Calculated properties

PET-OMAD-S (machine-learned potential) run on AuInSn [P63mc] finished: ΔEf = -0.2 eV/atom
HSE06+D3(BJ) run on InSbSSe2 [P3m1], +1.5% shear strain between [11-20] and [1-100] finished: calculated band gap = 0.7 eV
PBEsol run on NbCu2Zn3 [P4/mmm] (remark: without LO-TO splitting) finished: highest Γ-point phonon frequency = 233 cm^-1
PBEsol run on PtBiTe [Pmn2_1], constrained to the PtSbTe lattice finished: softest optical mode frequency at q = 0 (negative if unstable) = 50.82 cm^-1